{"formula": "monoclinic OsTl2Cl4F2", "sg": "C2/m", "xc": "r²SCAN+rVV10", "V_zz(Os) [×10²¹ V/m²]": 22.4, "quadrupole asymmetry parameter for osmium": 0.02, "absolute value of the nuclear quadrupole coupling constant of osmium [MHz]": 467, "position of the highest-frequency peak in the osmium NQR spectrum [MHz]": 233}
{"formula": "tetragonal Pt5SiBi", "sg": "P4/mmm", "xc": "r²SCAN", "V_zz(Si) [×10²¹ V/m²]": 0.29}
{"formula": "LaIr2Zn2B", "sg": "P4/mmm", "xc": "r²SCAN", "V_zz(Ir) [×10²¹ V/m²]": -18.6, "quadrupole asymmetry parameter for iridium": 0.54}
{"formula": "tetragonal BiPtPd6", "sg": "P4/mmm", "xc": "r²SCAN", "V_zz(Pt) [×10²¹ V/m²]": -0.40, "quadrupole asymmetry parameter for platinum": 0.00}
{"formula": "NbFe2Ir", "sg": "P4/mmm", "xc": "r²SCAN", "V_zz(Ir) [×10²¹ V/m²]": 4.86, "quadrupole asymmetry parameter for iridium": 0.00, "absolute value of the nuclear quadrupole coupling constant of iridium [MHz]": 96.0, "position of the highest-frequency peak in the iridium NQR spectrum [MHz]": 48.0}
{"formula": "Cr6Rh5Ir", "sg": "Immm", "xc": "r²SCAN", "V_zz(Ir) [×10²¹ V/m²]": 5.93, "quadrupole asymmetry parameter for iridium": 0.01, "absolute value of the nuclear quadrupole coupling constant of iridium [MHz]": 117, "position of the highest-frequency peak in the iridium NQR spectrum [MHz]": 58.5}
{"formula": "moschelite (HgI)", "xc": "r²SCAN+rVV10", "V_zz(Hg) [×10²¹ V/m²]": -47.5, "quadrupole asymmetry parameter for mercury": 0.00, "absolute value of the nuclear quadrupole coupling constant of mercury [MHz]": 445, "position of the highest-frequency peak in the mercury NQR spectrum [MHz]": 222}
{"formula": "RhIrB", "sg": "P21/m", "xc": "r²SCAN", "V_zz(B) [×10²¹ V/m²]": -0.46}